Computed values

Task: estimate the HSE06 result for the point defect Sb_N in beta-Si3N4 (charge +1, spin 1/2, on the N site with 3 Si at a mean 1.74 Å, about Cs symmetry, nucleus: N with 3 Si at 1.75 to 1.76 Å, 2.69 Å from the atom with the most spin, mean of 2 alike) (remark: this charge is never the stable one).
Answer: ¹⁴N isotropic hyperfine coupling constant 24.5 MHz, dipolar hyperfine coupling T of ¹⁴N (A∥ = A_iso + 2T) 6.43 MHz, C_Q(¹⁴N) -2.07 MHz, EFG asymmetry parameter η 0.53, spin-up minus spin-down electron count in the atom's Voronoi cell 0.123 electrons and s contribution to the site's PAW-sphere spin magnetisation 0.009 electrons